{"formula": "rutile tin(IV) oxide", "sg": "P42/mnm, #136", "case": "Pd on the Sn site, charge +1, spin 1/2, about C2v symmetry, nucleus: Sn with 6 O at 2.05 to 2.10 Å, 5.49 Å from the atom with the most spin, mean of 2 alike", "xc": "DD-PBE0 on HSE06 geometries", "remark": "the isotropic part lacks core polarization", "isotropic ¹¹⁹Sn hyperfine coupling constant A_iso [MHz]": 8.80, "anisotropic ¹¹⁹Sn hyperfine coupling constant b (A∥ = a + 2b) [MHz]": 0.58}